DFT results

| compound | system | functional | remark | result |
|---|---|---|---|---|
| bare Ru(0001) | reaction HfCp(NMe2)3 → C11H22HfN3* + H* (by C-H scission; HfCp(NMe2)3 = (cyclopentadienyl)tris(dimethylamido)hafnium) at a full inhibitor layer of benzenethiol (bound by PhSH → C6H5* + S* + ½ H2; 1.9 per nm²), less one molecule per cell,, 1.57 nm² cell | optB88-vdW//r2SCAN+rVV10 | not checked against measurements | transition-state energy (relative to the separated reactants) -1.10 eV; activation barrier (from the adsorbed state) 0.71 eV; shift of the transition-state energy by the inhibitor (inhibited less uninhibited surface, each at its best site) 1.07 eV; reaction energy (from the separated reactants to the adsorbed products) -1.85 eV |
| bare TiN(100) | reaction SiH2I2 → SiH2I* + I* at a full inhibitor layer of butanethiol (bound by BuSH → C4H9S* + ½ H2; 5.6 per nm²), less one molecule per cell,, 1.78 nm² cell | optB88-vdW//r2SCAN+rVV10 | not checked against measurements; the reference layer relaxed to a lower form | reaction energy (from the separated reactants to the adsorbed products) -0.58 eV |
| carbon-doped oxide (SiCOH) with one CH3 per Si (amorphous Si22C22O33H66 model) | reaction Si-O + HBr → Si-Br + H-O of one molecule with one Si-O bond, at one 1.64 Å bond picked for a low transition state, with the attacked Si bonded to O at 1.62, O at 1.64, O at 1.65 and C at 1.84 Å, and the leaving O to 2 Si at an angle of 127° to the bond | PBE0-D3(BJ) on r2SCAN+rVV10 geometries | the same calculation in r2SCAN+rVV10 missed its lab check on reaction energies; the glass is a bond-switching model | reaction energy (from the free gas and the empty glass, negative if favourable) 0.07 eV |
| 0.5 ML O(3-fold hollow)/Mo(110)-(2×1) | S atom (in SH; bonded to H, and to 3 Mo of the surface) of reacted H2S (split into SH (on Mo) and H (on Mo)), 0.89 nm⁻² coverage | RPBE ΔSCF on r2SCAN+rVV10 geometries | other products may be lower | core-level S 2p3/2 binding energy (from the Fermi level, calibrated to one measured line) 162.17 eV |
| polar Pca2₁ phase of ZrO2 with 3.12 cat.% Ba and compensating vacancies on 1.56% of O sites | (001)-oriented film at -3% epitaxial strain, biaxial, one Zr31BaO63 special quasirandom structure, uniform switching through the Pbcm phase, oxygen ions passing through the cation planes | r²SCAN | not checked against measurements | switching barrier 100.3 meV per formula unit; energy of the reversed state relative to the start, with the dopants left in place -0.1 meV per formula unit; spontaneous polarization (half the charge switched along c) 60.7 μC/cm² |
| Sr-substituted rutile TiO2 with interstitial hydrogen (8-f.u. supercell, 1 Sr_Ti, 2 H_i) | single-domain Cm phase, lowest-energy configuration sampled, clamped at its stress-free lattice, 0 K, parent rutile axes ordered a ≤ b | GGA-PBEsol | the same calculation in r2SCAN+rVV10 missed its lab check; the rutile cell is partly reconstructed; functionals disagree on how polar it is; undoped rutile TiO2 comes out much too soft | mean static permittivity 39.5; static permittivity along a 39.5; static permittivity along b 42.7; static permittivity along c 36.3 |
| single Ru atom on Se-deficient freestanding monolayer 1T-PtSe2, with a closest pair of Se atoms removed from the top and bottom surfaces | - | RPBE on r2SCAN+rVV10 geometries | the same calculation in r2SCAN+rVV10 missed its lab check | energy relative to the free atom (at the transition state for passing through) -3.03 eV; energy relative to an adatom on the pristine sheet (at the transition state for passing through) -0.43 eV |
| Ru(EtCp)2 adsorbed on bare AlN(10-10) | intact molecule, surface coverage 0.59 nm^-2 | r2SCAN+rVV10 in VASP | not checked against measurements; partly dissociated, with a bond stretched by over 18% | adsorption energy (negative if bound) -1.63 eV |